First-principles data

## wurtzite ZnO [P63mc], Co on Zn's site, charge +1, spin 2, about Cs symmetry, nucleus: Zn with 4 O at 1.96 to 2.02 Å, 3.24 Å from the atom with the most spin
HSE06 hybrid DFT results
⁶⁷Zn quadrupolar coupling constant CQ: 10.9 MHz
EFG asymmetry parameter η: 0.18
N↑ − N↓ in the atom's Voronoi cell: 0.005 electrons
p-orbital spin population in the atom's PAW sphere: 0.002 electrons
d-projected spin magnetization within the atom's PAW sphere: 0.003 electrons

## α-MoSi2 [I4/mmm], Co on Mo's site
r2SCAN meta-GGA results
remark: not checked against measurements
V_rel: -3.0 Å³
site-projected magnetic moment at the solute, μ_solute: 1.4 μB
change in total magnetic moment due to the defect: 1.9 μB
dE_f/dε for biaxial strain in the (001) plane, tension positive: 32 meV/%
strain coefficient of the formation energy for uniaxial stress along [100], tension positive: 12 meV/%

## amorphous SiO2 surface bearing 4.1 OH groups per nm², reaction O-H* + (O)2WCl3* → (O)3WCl2* + HCl (later ligand exchange; following O-H* + WCl5 → O-WCl4* + HCl and then O-H* + O-WCl4* → (O)2WCl3* + HCl; the grafted W is bonded to two O of the surface), slab model with a 1.45 nm² lateral cell
transition-state theory on HSE06-D3(BJ)//r2SCAN+rVV10 with a ωB97M-V cluster correction results
remark: r2SCAN+rVV10 missed its lab check on barriers; may be largely strain; one patch of a glass that a learned potential made
log10[k(100 °C)/s⁻¹]: -3.9
log10[k(200 °C)/s⁻¹]: -0.5
log10[k(300 °C)/s⁻¹]: 1.7
log10[k(400 °C)/s⁻¹]: 3.3

## orthorhombic titanium disilicide (TiSi2) [Fddd, No. 70], cobalt at the titanium position, Δμi ≤ 0 and vacancy E_f ≥ 0 as the only bounds on the rich limits, no limits from other compounds
optB86b-vdW on r2SCAN geometries results
remark: not checked against measurements
defect formation energy of dissolved Co, Ti-rich chemical potentials, bulk Co reference: 1.76 eV
defect formation energy of dissolved Co, Si-rich chemical potentials, bulk Co reference: 0.11 eV